tetragonal Ba1 F3 H1 in No. 136
functional: r2SCAN+rVV10
net spin moment: 0.00 Bohr magnetons per atom

rhombohedral Cd1 Ga4 Sb4 Se1 in No. 160
functional: r2SCAN+rVV10
net spin moment: 0.00 Bohr magnetons per atom

orthorhombic CrVO4 in Cmcm
functional: r2SCAN+rVV10
net spin moment: 0.00 Bohr magnetons per atom

KMg2(CO3)2(HCO3)·2H2O in P1
functional: PBE0
net spin moment: 0.00 Bohr magnetons per atom